DFT results

| Formula | Symmetry | System | Functional | Remark | Formation energy E_f [eV] |
|---|---|---|---|---|---|
| trigonal HfNW | P3m1 | V_Hf^0, 27-atom host supercell, chemical potentials taken from the elemental phases | PBEsol | - | 3.32 |
| tetragonal CrNb2Pt9 | P4/mmm | Cr_Pt^0 (site 2 of 4), 24-atom host supercell, chemical potentials taken from the elemental phases | PBEsol | - | 0.89 |
| rhombohedral Ca2Ir3Si | R-3m | H_i^0, 24-atom host supercell, chemical potentials taken from the elemental phases | BLYP | doubtful: it includes the strain energy of another functional's geometry | 0.17 |
| rhombohedral Mg3O7Zn4 | R3 | V_Mg^0, 28-atom host supercell, chemical potentials taken from the elemental phases | r2SCAN | - | 8.89 |
| orthorhombic Pd3V13 | Amm2 | Va_V^0 (site 1 of 7), 32-atom cell, V-rich growth conditions | vdW-DF3-opt1 | doubtful: it includes the strain energy of another functional's geometry | 2.73 |
| Cd4HgZn3Se8 | Cm | neutral Se vacancy (site 5 of 8), 32-atom cell, from the pure elements | r2SCAN | - | 3.33 |
| Pt2NiCuAl2 | R3m | neutral H interstitial, 24-atom cell, from the pure elements | optB86b-vdW | doubtful: it includes the strain energy of another functional's geometry | 0.17 |
| orthorhombic Co4Ge2Si2Zr3 | Immm | V_Si^0, 33-atom host supercell, chemical potentials taken from the elemental phases | r2SCAN | - | 4.15 |
| SrZn2F6 | P-31m | neutral Zn vacancy, 27-atom cell, from the pure elements | r2SCAN | - | 8.78 |
| triclinic AsIn2N | P1 | V_N^0 (site 2 of 3), 24-atom host supercell, chemical potentials taken from the elemental phases | SOGGA11 | doubtful: it includes the strain energy of another functional's geometry | 0.47 |
| trigonal MoN6Ta2W3 | P3m1 | V_Mo^0, 48-atom host supercell, chemical potentials taken from the elemental phases | r2SCAN+SOC | doubtful: it includes the strain energy of another functional's geometry | 0.38 |
| orthorhombic Al8Cu4Zr | Immm | C_i^0, 26-atom host supercell, chemical potentials taken from the elemental phases | PET-OMAD-S (machine-learned potential) | - | 0.89 |
| Zr2CoAl8 | P4/mmm | neutral Zr interstitial, 33-atom cell, from the pure elements | MACE-MPA-0 (machine-learned potential) | - | 1.69 |
| Ca3Pt7Zn2 | C2/m | neutral Pt vacancy (7-fold site), 36-atom cell, from the pure elements | SG4 | doubtful: it includes the strain energy of another functional's geometry | 2.11 |
| trigonal Br6Li2Pd | P-31m | Li_i^0, 27-atom host supercell, chemical potentials taken from the elemental phases | PET-OMat-S+D3(BJ) (machine-learned potential) | - | -2.58 |
| LaZnSi | I-4m2 | neutral Zn vacancy, 30-atom cell, from the pure elements | PBEsol | - | 1.47 |